compound	case	theory	remark	result
bare Co(0001) surface	surface Co atom (bonded to 9 Co, and to O of the adsorbate; 0.1 Å above the adsorbate-free surface's top heavy atom) beside intact adsorbed H2O, coverage 1.19 per nm²	PBEsol ΔSCF on r²SCAN+rVV10 geometries	its calibration, in a metal, may not carry over; about the mean of a spin-split line	E$_B$(Co 2p3/2) (E$_F$ = 0, calibrated to one experimental line) 778.20 eV
OH-terminated α-cristobalite SiO$_2$(101) bearing 4.9 single Si–OH groups per square nanometer	Co atom (in CHCoO2; bonded to 2 O and C, and to 2 O of the surface) of the adsorbed product of the step O-Co(C5H5)* + HCOOH → O-Co(O2CH)* + CpH (earlier: CoCp2 binds at O-H and loses Cp as CpH), coverage 0.61 per nm²	PBEsol ΔSCF on r²SCAN+rVV10 geometries	its lab check passed, but had no case like this; its calibration, in a metal, may not carry over; the product may have lower forms; less sure, as electrons probably drifted into a level that the hole pulls down; about the mean of a spin-split line; functionals disagree widely; less sure for a transition metal in a compound	BE(Co 2p3/2) relative to E$_{vac}$ of the surface prior to adsorption (single-line experimental calibration) 786.88 eV
0.25 ML O(hcp)/Ru(0001)-(2×2)	Co atom (in C12H9Co2O6; bonded to 5 C, and to 2 Ru of the surface) of reacted dicobalt hexacarbonyl tert-butylacetylene (split into C12H9Co2O6 (on O and Ru) and H (on Ru)), coverage 0.57 per nm²	r²SCAN ΔSCF on r²SCAN+rVV10 geometries	its lab check passed, but had no case like this; its calibration, in a metal, may not carry over; other products may be lower; less sure for a transition metal in a compound	E$_B$(Co 2p3/2) (E$_F$ = 0, calibrated to one experimental line) 779.29 eV
bare Al(111) surface	Co atom (in C11H10Co2O5; bonded to 4 C, and to 3 Al of the surface) of the adsorbed product of the step CCTBA → CO* + C11H10Co2O5* (CCTBA dissociates at its Co-C bond), coverage 0.91 per nm²	PBEsol ΔSCF on r²SCAN+rVV10 geometries	its lab check passed, but had no case like this; its calibration, in a metal, may not carry over; the product may have lower forms; less sure for a transition metal in a compound	E$_B$(Co 2p3/2) (E$_F$ = 0, calibrated to one experimental line) 779.72 eV